Q: What does r²SCAN give for P substituting for Se (next to 4 Hg) in BeHg4Se5 (I-4) (20% P)?
A: The unit-cell edge length a is 9.283 angstrom, the c is 5.954 angstrom, the mean dopant–neighbour distance over the 4 closest atoms is 2.459 angstrom and the volume change per atom is -2.909 %.

Q: What does r²SCAN give for Ni incorporated on the Co sublattice (Ni_Co) in trigonal Au1 Co1 Sn2 (P-3m1) (substituted fraction x = 1/9)?
A: The unit-cell edge length a is 4.097 angstrom, the c is 5.311 angstrom, the mean dopant–neighbour distance over the 8 closest atoms is 2.634 angstrom and the volume change per atom is 0.175 %.

Task: estimate the GGA-PBEsol result for tetragonal scheelite BVO (I41/a).
Answer: unit-cell edge length a 5.107 angstrom and c 11.58 angstrom
Experiment gives it a = 5.147, c = 11.722 Å (tetragonal scheelite type).

Q: What does r²SCAN give for Ga incorporated on the In sublattice (Ga_In) in Ti2InN MAX phase (substituted fraction x = 1/8)?
A: The unit-cell edge length a is 3.060 angstrom, the c is 13.94 angstrom, the mean dopant–neighbour distance over the 12 closest atoms is 2.988 angstrom and the volume change per atom is -1.198 %.

Q: What does r²SCAN give for Hg substituting for Ag (4-fold site) in Ag2SiS3 (P21/c) (1 in 8)?
A: The unit-cell edge length a is 6.654 angstrom, the lattice parameter b is 6.693 angstrom, the c is 13.46 angstrom, the mean dopant–neighbour distance over the 4 closest atoms is 2.880 angstrom and the volume change per atom is 2.771 %.

Q: What does r²SCAN give for As incorporated on the Ge sublattice (As_Ge) (site 2 of 5) in monoclinic C1 Ge5 Si6 (Pm) (substituted fraction x = 1/20)?
A: The unit-cell edge length a is 6.545 angstrom, the lattice parameter b is 3.804 angstrom, the c is 9.243 angstrom, the mean dopant–neighbour distance over the 4 closest atoms is 2.414 angstrom and the volume change per atom is -0.103 %.

Task: estimate the r²SCAN result for monoclinic Ge1 Si7 Ti3 V1 (P2).
Answer: unit-cell edge length a 4.756 angstrom, lattice parameter b 8.207 angstrom and c 4.863 angstrom

Q: What does GGA-PBEsol give for Co incorporated on the Mo sublattice (Co_Mo) in hexagonal Ir3 Mo1 (P63/mmc) (25% Co doping)?
A: The unit-cell edge length a is 5.458 angstrom, the c is 4.350 angstrom, the mean dopant–neighbour distance over the 12 closest atoms is 2.705 angstrom and the volume change per atom is -1.275 %.

Task: estimate the r²SCAN result for S incorporated on the O sublattice (S_O) (site 3 of 3) in rhombohedral barium manganite (BaMnO3) (R3m) (substituted fraction x = 1/18).
Answer: unit-cell edge length a 5.739 angstrom, c 21.20 angstrom, mean dopant–neighbour distance over the 2 closest atoms 2.300 angstrom and volume change per atom 3.925 %

Q: What does r²SCAN give for Ge substituting for O in rock-salt CaO (Fm-3m) (1 in 27)?
A: The unit-cell edge length a is 4.850 angstrom, the mean dopant–neighbour distance over the 6 closest atoms is 2.653 angstrom and the volume change per atom is 3.514 %.

Task: estimate the r²SCAN result for Pd incorporated on the Cu sublattice (Pd_Cu) (site 3 of 3) in orthorhombic Al1 Cu4 Ti3 (Pmm2) (substituted fraction x = 1/16).
Answer: unit-cell edge length a 3.035 angstrom, lattice parameter b 6.211 angstrom, c 5.910 angstrom, mean dopant–neighbour distance over the 14 closest atoms 2.804 angstrom and volume change per atom 0.780 %

Task: estimate the r²SCAN result for rhombohedral rubidium hydrogen sulfide (RbHS) (R3m).
Answer: unit-cell edge length a 5.213 angstrom and c 10.15 angstrom

Q: What does HSE give for monoclinic Pb3 S1 Te2 (C2/m)?
A: The unit-cell edge length a is 7.778 angstrom, the lattice parameter b is 13.46 angstrom, the c is 4.456 angstrom, the density is 7.894 g/cm³, the nearest-neighbor distance averaged over all atoms is 3.101 angstrom and the average nearest-neighbor distance around Te (CN = 6) is 3.230 angstrom.

Q: What does r²SCAN give for Ir substituting for Co (next to 10 Co and 2 W) in WCo8 (I4/mmm) (1 in 24)?
A: The unit-cell edge length a is 7.593 angstrom, the c is 3.582 angstrom, the mean dopant–neighbour distance over the 12 closest atoms is 2.567 angstrom and the volume change per atom is 1.662 %.

Task: estimate the r²SCAN result for W incorporated on the Cd sublattice (W_Cd) in chalcopyrite cadmium tin arsenide (substituted fraction x = 1/8).
Answer: unit-cell edge length a 6.109 angstrom, c 12.10 angstrom, mean dopant–neighbour distance over the 4 closest atoms 2.427 angstrom and volume change per atom -0.607 %

Q: What does r²SCAN give for Zn incorporated on the Ag sublattice (Zn_Ag) in trigonal Ag2 Ca1 Se2 (P-3m1) (substituted fraction x = 1/12)?
A: The unit-cell edge length a is 4.335 angstrom, the c is 7.156 angstrom, the mean dopant–neighbour distance over the 7 closest atoms is 2.806 angstrom and the volume change per atom is 0.451 %.

Q: What does HSE give for Ga substituting for B (site 5 of 5) in AlB5N6 (P3m1) (20% Ga)?
A: The unit-cell edge length a is 2.745 angstrom, the c is 13.69 angstrom, the mean dopant–neighbour distance over the 4 closest atoms is 1.829 angstrom and the volume change per atom is 13.51 %.

Q: What does r²SCAN give for tetragonal Al1 Sc2 Zn1 (P4/mmm)?
A: The unit-cell edge length a is 3.336 angstrom, the c is 6.794 angstrom, the density is 4.002 g/cm³, the nearest-neighbor distance averaged over all atoms is 2.891 angstrom and the minimum distance between any two atoms is 2.875 angstrom.

Task: estimate the HSE result for N incorporated on the O sublattice (N_O) (5-fold site) in cubic Ca6 O8 Ti1 (Fm-3m) (6.25% N doping) (remark: doubtful: the cells may be in different spin or electronic states, so their differences needn't come from the stated change).
Answer: unit-cell edge length a 9.460 angstrom, d_avg (doped site to nearest atom) 2.061 angstrom and volume change per atom 0.804 %

Task: estimate the GGA-PBEsol result for Ir incorporated on the Pd sublattice (Ir_Pd) in tetragonal Co3 Pd1 (P4/mmm) (substituted fraction x = 1/8).
Answer: unit-cell edge length a 2.573 angstrom, c 6.991 angstrom, mean dopant–neighbour distance over the 12 closest atoms 2.590 angstrom and volume change per atom -0.101 %

Q: What does r²SCAN give for Y3Cu4Zn2 (C2/m)?
A: The unit-cell edge length a is 10.28 angstrom, the lattice parameter b is 4.288 angstrom, the c is 8.208 angstrom, the density is 6.471 g/cm³, the nearest-neighbor distance averaged over all atoms is 2.633 angstrom and the conventional unit cell angle β is 112.5 °.

Task: estimate the r²SCAN result for stannite copper cadmium germanium sulfide.
Answer: unit-cell edge length a 5.501 angstrom and c 10.46 angstrom

Q: What does r²SCAN give for Rb substituting for K in KYRuH6 (F-43m) (1 in 8)?
A: The unit-cell edge length a is 7.309 angstrom, the mean dopant–neighbour distance over the 12 closest atoms is 2.635 angstrom and the volume change per atom is 0.956 %.

Q: What does r²SCAN give for Sc incorporated on the Zr sublattice (Sc_Zr) in trigonal zirconium diboride (ZrB2) (P-3m1) (substituted fraction x = 1/18)?
A: The unit-cell edge length a is 3.166 angstrom, the c is 3.548 angstrom, the mean dopant–neighbour distance over the 12 closest atoms is 2.535 angstrom and the volume change per atom is -0.163 %.

Task: estimate the r²SCAN result for monoclinic Ag3 Au4 In2 (C2/m).
Answer: unit-cell edge length a 9.001 angstrom, lattice parameter b 4.264 angstrom, c 8.840 angstrom, density 13.54 g/cm³, nearest-neighbor distance averaged over all atoms 2.902 angstrom and conventional unit cell angle β 104.1 °

Task: estimate the r²SCAN result for Ta substituting for Zn in orthorhombic ZnSiN2 (Pna21) (1 in 8).
Answer: unit-cell edge length a 5.261 angstrom, lattice parameter b 6.335 angstrom, c 5.021 angstrom, mean dopant–neighbour distance over the 4 closest atoms 2.177 angstrom and volume change per atom 1.777 %

Task: estimate the r2SCAN+D3(BJ) result for monoclinic Br1 Cl1 Th1 (P21/m).
Answer: unit-cell edge length a 6.273 angstrom, lattice parameter b 3.643 angstrom, c 7.354 angstrom, density 6.866 g/cm³, nearest-neighbor distance averaged over all atoms 2.933 angstrom and conventional unit cell angle β 91.04 °

Q: What does r²SCAN give for hexagonal S3 Sc2 Zr1 (P63/mmc)?
A: The unit-cell edge length a is 3.598 angstrom and the c is 18.97 angstrom.

Task: estimate the r²SCAN result for Cs substituting for Ba in BaP10 (Cmc21) (1 in 6).
Answer: unit-cell edge length a 6.500 angstrom, lattice parameter b 13.00 angstrom, c 12.14 angstrom, mean dopant–neighbour distance over the 12 closest atoms 3.667 angstrom and volume change per atom 1.494 %

Q: What does GGA-PBEsol give for Ag incorporated on the Mn sublattice (Ag_Mn) in tetragonal Co3 Fe3 Mn1 Pt1 (P4mm) (substituted fraction x = 1/4) (remark: not the ground state)?
A: The unit-cell edge length a is 3.606 angstrom, the c is 7.242 angstrom, the mean dopant–neighbour distance over the 12 closest atoms is 2.647 angstrom and the volume change per atom is 1.501 %.

Task: estimate the r²SCAN result for Co incorporated on the Cu sublattice (Co_Cu) in tetragonal Al10 Cu2 Pt3 (I4/mmm) (substituted fraction x = 1/4).
Answer: unit-cell edge length a 4.119 angstrom, c 29.25 angstrom, mean dopant–neighbour distance over the 8 closest atoms 2.425 angstrom and volume change per atom -0.539 %

Task: estimate the r²SCAN result for Hf incorporated on the Ca sublattice (Hf_Ca) (10-fold site) in orthorhombic Ca3 O1 Si1 (Imma) (substituted fraction x = 1/18).
Answer: unit-cell edge length a 6.612 angstrom, lattice parameter b 9.375 angstrom, c 6.610 angstrom, mean dopant–neighbour distance over the 2 closest atoms 2.135 angstrom and volume change per atom -1.256 %